First-principles data

crystal & space group & system & method & remark & result \\
\hline
hexagonal Co$_{6}$Ge$_{6}$Ti & P6/mmm, hexagonal & biaxially strained by +2% in the (11$\bar{2}$0) plane, cell otherwise fixed & MACE-MPA-0 (machine-learned potential) & - & elastic strain energy 13.76 meV/atom; mean in-plane stress σ$_{∥}$ (positive = tensile) 7.941 GPa \\
cubic disilver oxide & Pn$\bar{3}$m, cubic & -0.75% [110] uniaxial strain & DFT-PBEsol & - & elastic strain energy -0.056 meV/atom; applied uniaxial stress (σ > 0 for tension) 0.085 GPa \\
trigonal Te & P3121 & -1.5% biaxial strain in the (10-10) plane & PET-MAD-S 1.6+D3(BJ) (machine-learned potential) & - & elastic strain energy 0.772 meV/atom; mean in-plane stress σ$_{∥}$ (positive = tensile) -0.208 GPa \\
monoclinic CoFe$_{2}$Mn$_{2}$ & Cm, monoclinic & biaxial ε$_{∥}$ = +1.2%, (001) plane & SevenNet-l3i5 (machine-learned potential) & - & elastic strain energy 1.460 meV/atom; mean in-plane stress σ$_{∥}$ (positive = tensile) 1.676 GPa \\
tetragonal HfN$_{2}$Ti & P4/mmm, tetragonal & biaxially strained by +1% in the (100) plane, cell otherwise fixed & PET-OMat-S (machine-learned potential) & - & elastic strain energy 4.191 meV/atom; mean in-plane stress σ$_{∥}$ (positive = tensile) 6.072 GPa \\
moly disulfide & - & nanosheet, uniaxial Δa/a$_{0}$ = -0.5%, with a the shortest lattice vector & Stillinger-Weber (force field) & - & elastic strain energy 0.212 meV/atom; uniaxial stress (tension positive) -0.488 N/m \\
2H-WSe2 & P63/mmc & +2.4% biaxial strain in the (0001) plane & optB88-vdW & - & elastic strain energy 15.85 meV/atom; mean in-plane stress σ$_{∥}$ (positive = tensile) 4.762 GPa \\
hexagonal Al$_{2}$N$_{3}$Sc & P6$_{3}$mc, hexagonal & [1$\bar{1}$00], [11$\bar{2}$0] shear strain component = +1.12% & DFT (r2SCAN) & - & elastic strain energy 0.447 meV/atom; shear component of the stress tensor 1.097 GPa \\
orthorhombic tin(II) oxide & Pmn2$_{1}$, orthorhombic & biaxial ε$_{∥}$ = -2.4%, (010) plane & rVV10 & - & elastic strain energy 5.360 meV/atom; mean in-plane stress σ$_{∥}$ (positive = tensile) -1.921 GPa \\
CoNi2Cu2 & R3m & -0.5% biaxial strain in the (0001) plane & MACE-MPA-0 (machine-learned potential) & - & elastic strain energy 0.665 meV/atom; mean in-plane stress σ$_{∥}$ (positive = tensile) -1.918 GPa \\
VMo3C2 & Pc & +1% biaxial strain in the (001) plane & PET-OMAD-S (machine-learned potential) & - & elastic strain energy 3.517 meV/atom; mean in-plane stress σ$_{∥}$ (positive = tensile) 4.656 GPa \\
tetragonal CdS$_{5}$Zn$_{4}$ & I$\bar{4}$m2, tetragonal & biaxial ε$_{∥}$ = +1%, (110) plane & Stillinger-Weber (force field) & - & elastic strain energy 1.158 meV/atom; mean in-plane stress σ$_{∥}$ (positive = tensile) 0.878 GPa \\
SnSi4C5 & R3m & +1% biaxial strain in the (0001) plane & SevenNet-l3i5 (machine-learned potential) & - & elastic strain energy 3.455 meV/atom; mean in-plane stress σ$_{∥}$ (positive = tensile) 4.728 GPa \\
HfSSe & - & sheet, +0.8% biaxial strain in its plane & PW91 & - & elastic strain energy 1.271 meV/atom; average in-plane stress (tensile positive) 0.695 N/m \\
rhombohedral InN$_{4}$Sc$_{2}$Y & R3m, rhombohedral & biaxial ε$_{∥}$ = +0.75%, (0001) plane & PET-MAD-S 1.6 (machine-learned potential) & - & elastic strain energy 1.829 meV/atom; mean in-plane stress σ$_{∥}$ (positive = tensile) 3.047 GPa \\
monoclinic Cd$_{8}$Ir$_{3}$Ni$_{3}$ & C2/m, monoclinic & biaxially strained by +2.4% in the (010) plane, cell otherwise fixed & SevenNet-0 (machine-learned potential) & - & elastic strain energy 11.67 meV/atom; mean in-plane stress σ$_{∥}$ (positive = tensile) 4.080 GPa \\
tetragonal MoO$_{6}$Re & P4/mmm, tetragonal & +1% [100] uniaxial strain & MACE-MPA-0 (machine-learned potential) & - & elastic strain energy 2.194 meV/atom; applied uniaxial stress (σ > 0 for tension) 4.971 GPa \\
GeSiO4 & P321 & -0.8% biaxial strain in the (0001) plane & DFT (r2SCAN) & - & elastic strain energy 0.760 meV/atom; mean in-plane stress σ$_{∥}$ (positive = tensile) -0.546 GPa \\
ZrTiO4 & Cmmm & +1.5% shear strain between [100] and [010] & rigid-ion Morse (force field) & - & elastic strain energy 0.539 meV/atom; shear component of the stress tensor 0.991 GPa \\
BaAg2SnSe4 & I222 & +3% uniaxial strain along [001] & DFT-PBE & - & elastic strain energy 1.758 meV/atom; applied uniaxial stress (σ > 0 for tension) 0.641 GPa \\
ScInO3 & R3c & -4.5% biaxial strain in the (0001) plane, other dimensions held & DFT-PBE & - & elastic strain energy 73.09 meV/atom; mean in-plane stress σ$_{∥}$ (positive = tensile) -22.84 GPa \\
rhombohedral C$_{5}$Ta$_{4}$Zr & R$\bar{3}$m, rhombohedral & biaxial ε$_{∥}$ = +1.5%, (0001) plane & PET-OMAD-S (machine-learned potential) & - & elastic strain energy 7.033 meV/atom; mean in-plane stress σ$_{∥}$ (positive = tensile) 6.699 GPa \\
monoclinic Hg$_{5}$Se$_{2}$Te$_{3}$ & C2, monoclinic & biaxial ε$_{∥}$ = +3%, (001) plane & SevenNet-0 (machine-learned potential) & - & elastic strain energy 6.289 meV/atom; mean in-plane stress σ$_{∥}$ (positive = tensile) 0.986 GPa \\
orthorhombic HfN$_{2}$Zr & Pmmn, orthorhombic & biaxially strained by +2% in the (001) plane, cell otherwise fixed & DFT (r2SCAN) & doubtful & elastic strain energy 18.28 meV/atom \\